DFT results

## Ti2Pt6B (Fm-3m)
WC results
DOS within ~0.2 eV of EF: 1.340 states/eV per atom
spin polarization ratio near the Fermi energy: 59.60 %
highest spin moment of any atom: 0.959 μ_B

## body-centered cubic Pb, under uniaxial strain of -0.5% in the [001] direction
LDA results
DOS within ~0.2 eV of EF: 0.561 states/eV per atom
average Fermi velocity: 13.76 10⁵ m/s
strain energy: -0.215 meV per atom
uniaxial stress (+ tensile, − compressive): 0.308 GPa

## CrPt2Al (P4/mmm)
PET-OMat-S (machine-learned potential) results
formation enthalpy: -0.61 eV per atom

## Cr3Al2B2 (Cmmm), +2% biaxial (001) strain at constant perpendicular cell length
r²SCAN results
remark: not the ground state
DOS within ~0.2 eV of EF: 0.374 states/eV per atom
spin polarization ratio near the Fermi energy: -58.00 %
highest spin moment of any atom: 2.707 μ_B
strain energy: 11.74 meV per atom
average in-plane stress (σxx + σyy)/2 (tensile > 0): 8.492 GPa